According to DFT-PBEsol, ordered Mg0.25Cd0.75S (space group R3m, #160) (+0.8% uniaxial strain along [0001]) has an energy relative to the unstrained cell of 0.270 meV/atom and a uniaxial stress, positive in tension of 0.557 GPa.
According to Stillinger-Weber (force field), ordered Cd0.5Zn0.5S (space group P3m1, #156) (-3.6% uniaxial strain along [1-100]) has an energy relative to the unstrained cell of 9.676 meV/atom and a uniaxial stress, positive in tension of -3.686 GPa.
According to PET-OMAD-S (machine-learned potential), Sn2SiGe3 (space group P3m1, #156) (-1.5% biaxial strain in the (0001) plane) has an energy relative to the unstrained cell of 4.583 meV/atom and a mean in-plane stress, positive in tension of -1.902 GPa.
At the DFT-PBEsol level, ordered Sn0.125Si0.375Ge0.5 (space group I-42m, #121) (+1.2% shear strain between [001] and [110]) shows an energy relative to the unstrained cell of 0.619 meV/atom and a shear stress of 0.724 GPa.